Calculated properties

Ru2Rh9Pt (P4/mmm) by r2SCAN -> unscreened Drude plasma energy 7.04 eV, lowest unscreened intraband plasma energy over electric-field directions 5.66 eV, lowest plasmon excitation energy 9.16 eV, −ε′/ε″ (633 nm) 1.0, solar absorptance of an opaque sample 17 %, visible light transmittance of a 10 nm film 9 %
LaYSb (P4/nmm, no. 129) by r2SCAN+rVV10 -> magnetic moment 0.06 μ_B/atom